DFT results

Compound & Case & Functional & Remark & Segregation energy from a substitutional site in bulk NiSi2 (negative if bound) (most stable site) [eV] \\
\hline
Cl on the Ni sublattice at the Σ3 (111)[1-10] symmetric tilt GB of CaF2-type NiSi2 & one solute atom per 0.88 nm² & PBEsol & not checked against measurements; the solute relaxes over 1 Å off that site & -2.74 \\
S substituting for Si at the metastable form of the coincidence interface of Si-terminated NiSi2(111) with O-terminated α-quartz SiO2(0001) & one solute atom per 0.88 nm², matched at 7:4 surface cells, rotated by 19.1°, SiO2 strained by 2.4% and 2.4% & r2SCAN & not checked against measurements; an idealized interface, with no sites tried inside the SiO2; the partner has distorted; the clean interface may be only metastable; the two sides sheared, so it depends on the coverage; the solute relaxes over 1 Å off that site & -1.89 \\